Calculated properties

Within r²SCAN, Pd₃C (space group P6₃22, hexagonal) is found to have a reflectance at 589 nm of 50.75 %, an extinction coefficient at 589 nm of 2.848 and an extinction coefficient at 193 nm of 1.758. Within mBEEF, Ti₄Mn₃Fe (space group I4/mmm, tetragonal) (I4/mmm atomic arrangement with 50% mixed pairs) is found to have a computed band gap of 0.0 eV.